Li2Sn3PbCl10 (space group P1) was studied in hybrid DFT (HSE06) (remark: doubtful: it includes the strain energy of another functional's geometry), where its ΔE_mix vs. P1 LiSn2Cl5 and P1 LiPb2Cl5 equals -0.235 meV per atom.

Within DFT (r2SCAN), the (100) surface of TiNi3 (space group I4/mmm) (3.5 Å film) is found to have an average nearest-neighbour interatomic distance of 2.400 Å, a slab thickness d between the centres of the outermost atoms of 1.816 Å and a separation of the closest pair of atoms of 2.394 Å.

A neutral Sr vacancy (next to 2 Pd and 4 Zn) in Sr4PdZn3 (space group Pmm2) (32-atom cell) was studied in hybrid DFT (HSE06), where its mean density of states in a window of roughly ±0.4 eV centred on EF equals 0.560 states/eV per atom.

Within DFT-PBEsol, Nb4WSi3 (space group I4/mcm, #140) is found to have a mean density of states in a window of roughly ±0.4 eV centred on EF of 0.564 states/eV per atom, a modulus of rigidity (Hill average) of 120.4 GPa, a modulus of elasticity (Hill average) of 305.9 GPa, a c11 of 412.7 GPa, a c12 of 148.4 GPa and a c13 of 118.6 GPa.

Neutral antisite Ti on the Pd sublattice (Ti_Pd) (next to 8 Pd and 4 Ti) in TiPd6In (space group P4/mmm, #123) (vs. pure elements, 32 atoms/cell) was studied in DFT-PBEsol, where its ΔEf equals 0.0 eV.

Within DFT-PBEsol, full-Heusler CrCo2In is found to have a mean density of states in a window of roughly ±0.4 eV centred on EF of 1.166 states/eV per atom, a DOS spin polarization near EF of 65.31 % and a maximum local spin moment of 1.726 μB.

Ni substituting for Ir (Ni_Ir) in Sr2IrGe (space group R3m, #160) (25% Ni substitution) was studied in DFT (LDA), where its mean density of states in a window of roughly ±0.4 eV centred on EF equals 0.838 states/eV per atom.

A neutral Te vacancy in Pt2AgTe3 (space group P-3m1) (36-atom cell) was studied in DFT (r2SCAN), where its average outward displacement of the defect's nearest neighbors equals 0.017 Å and its greatest distance moved by any host atom equals 0.178 Å.

Sb substituting for Sn (Sb_Sn) (next to 2 Ge and 2 Sn) in ordered Sn0.4Ge0.6 (space group C2, #5) (substituted fraction x = 1/12) was studied in DFT-PBEsol, where its substitutional energy equals 0.5 eV.

Within PET-OMat-S+D3(BJ) (machine-learned potential), K substituting for La (K_La) in LaCu4In (space group F-43m, #216) (substituted fraction x = 1/4) is found to have a substitutional energy of 2.3 eV.

The (100) surface of Pd7Cu5 (space group C2/m) (7.2 Å film) was studied in DFT (r2SCAN), where its calculated VBM–CBM gap equals 0.0 eV.

Vanadium substituting for Ti in TiSi3C4 (space group Amm2, #38) (substituted fraction x = 1/6) was studied in DFT (r2SCAN), where its lattice parameter a equals 3.127 Å, its b lattice parameter equals 6.300 Å, its unit-cell edge length c equals 8.922 Å, its mean distance between the dopant and its 4 nearest neighbours equals 1.953 Å and its change in cell volume per atom equals -0.363 %.